With DFT (r2SCAN), we obtain for TlKF2 [R-3m, rhombohedral] an energy of formation of -2.38 eV/atom.
With DFT (PBEsol), we obtain for ScZrZn2 [Fm-3m] a logarithmic mean energy of the phonons that couple of 13.1 meV, a London penetration depth without defects of 71 nm, a coherence length without defects of 522 nm, a product of λ and the phonons' mean square energy of 122 meV² and a thermodynamic critical field at 0 K of 7 mT.
With DFT (r2SCAN), we obtain for Au4CaLi2 [I4/mmm, tetragonal] an energy of formation of -0.63 eV/atom.
Calculations on BeOsTh [I41md, tetragonal] with r2SCAN+rVV10 yield a theoretical band gap of 0.00 eV.
With r2SCAN+rVV10, we obtain for Rb2SeBr4 [P4/mmm] a theoretical Kane energy of the transition across the least direct gap of 0.00 eV.
With r2SCAN+rVV10, we obtain for CuI [Cmcm, orthorhombic] a barrier to sliding of 5.40 meV/Å² and a barrier to sliding, at the harder gap if there are two of 5.40 meV/Å².
Calculations on AgTi4C2I [P-6m2, hexagonal] with r2SCAN+rVV10 yield an energy of formation of -0.50 eV/atom.
Calculations on Cs2TiCl6 [Fm-3m] with hybrid DFT (HSE06) yield a theoretical least direct gap of 3.59 eV.